Simulation summary

Calculations on a Mo(Au) center in A15 V3Au (substitution level 1/8) with r2SCAN meta-GGA yield a lattice parameter a of 4.837 Å, a ⟨d_NN⟩ (dopant site, 12-fold coordination) of 2.664 Å and a relative change in mean atomic volume of -0.171 %.
Calculations on intermetallic Zr3Fe (Cmcm) with vdW-DF2 yield a calculated energy gap of 0.00 eV.